With DFT (r2SCAN), we obtain for an O atom (bonded to 1 In, 1 Ga and 1 Zn; 2.93 Å from the defect) at an O vacancy holding two H (charge 0; as two H on metals; the missing O was bonded to 2 Ga and 1 Zn; nearest metals Ga at 1.7 Å, Ga at 1.9 Å, Zn at 2.0 Å, Zn at 3.8 Å and In at 3.9 Å) in amorphous InGaZnO4 (remark: not checked against measurements; a learned potential made the glass; with the core hole its sign may differ) an O 1s binding energy shift without final-state effects, relative to the O average in the defect-free film of -0.08 eV and an initial-state O 1s core-level shift (CLS) from the same atom's binding energy in the pristine structure of 0.10 eV.